DFT results

silicon carbide (space group F-43m), B_Si at the Si core of the 90° Shockley partial dislocation, Burgers vector 1/6⟨112⟩, line along ⟨110⟩, glide plane (111), core structure: glide set, with the double-period reconstruction, one defect per 12.3 Å of line / r2SCAN / d_NN(B) at the dislocation core, q = +1: 1.61 Å / Löwdin Q(B), core site, charge state +1: 0.17 e / distance r from the core center, most stable site, charge state +1: 3.2 Å / excess Voronoi cell volume in the defect-free core at its preferred segregation site (charge state +1): -3.2 %
gaseous Sc(NMe2)3, name: tris(dimethylamido)scandium / ωB97M-V without VV10//ωB97X-D3(BJ) (remark: not checked against measurements) / isotropic static electronic polarizability: 21.8 Å^3
Mo(NH)(PF3)* → MoN(PF3)* + H* on the Mo/N-terminated β-Mo2N(001) surface / RPBE//rev-vdW-DF2 (remark: this method puts whole depositions too far uphill; a ligand is bound by another atom than usual) / ΔE_r (each adsorbed species calculated separately): 0.14 eV
O3 adsorbed on Ir(111) precovered with 2.9 CH2CHCH2 per nm², 1.03 nm² cell / r²SCAN+rVV10//rev-vdW-DF2 (remark: the same calculation in rev-vdW-DF2 missed its lab check on clean surfaces; an adsorbed state may be short-lived; it may split as it lands) / chemisorption or physisorption energy (negative if bound): -3.44 eV
a single Ir adatom on diamond(111), with one H on each top C atom / r²SCAN+rVV10 (remark: it has partly or wholly broken a bond of the surface) / d_min(adatom–H) at the lowest-energy adsorption site: 1.55 Å / vertical distance above the outermost atom of the clean surface, at the minimum-energy site: 0.88 Å / net Bader charge at the lowest-energy adsorption site: 0.15 e / Hirshfeld spin moment (absolute value) of the adsorbed atom at its global-minimum adsorption site: 0.90 μB
2H-tungsten diselenide, N-on-Se substitution next to an O-on-Se substitution, 2H polytype, at the measured lattice, charge -1, C3v symmetry, local vibrational mode: the highest of 5, shared by the defect's N and O / r2SCAN / harmonic vibrational wavenumber: 712 cm-1 / harmonic vibrational frequency with the defect's ¹⁴N replaced by ¹⁵N: 698 cm-1 / harmonic vibrational frequency with ¹⁸O substituted for ¹⁶O at the defect O atom: 697 cm-1
hydroxylated monoclinic HfO2(-111) surface (2.3 terminal OH/nm², 2.3 bridging OH/nm²), surface Hf atom (bonded to 6 O, and to N of the adsorbate; 1.5 Å below the adsorbate-free surface's top heavy atom) beside the adsorbed product of the step O-W(NtBu)2(NMe2)* + H2O → O-W(NtBu)2(OH)* + HNMe2 (earlier: W(NtBu)2(NMe2)2 binds at O-H and loses NMe2 as HNMe2), surface coverage 0.76 nm⁻² / PBEsol ΔSCF on r²SCAN+rVV10 geometries (remark: its lab check passed, but had no case like this; the product may have lower forms; less sure for a transition metal in a compound) / Hf 4f7/2 chemical shift referenced to the substrate's own Hf 4f7/2 line: 0.20 eV
reconstructed bare β-Si3N4(0001), one impact of a neutral 25 eV Ar atom, impact along the surface normal, aimed at 0.1 Å from the centre of the broadest gap between the top-lying atoms, b = 0.24 Å relative to N 1.7 Å below the top and b = 1.54 Å relative to Si 1.9 Å below the top, slab at 0 K / r²SCAN molecular dynamics (remark: not checked against measurements; one trajectory, not a mean) / Ar kinetic energy after reflection: 3.67 eV / ratio of outgoing to incoming kinetic energy for scattered argon: 14.7 % / exit angle of the scattered Ar from the surface normal: 25 ° / deflection angle of the reflected Ar from its incoming direction: 155 °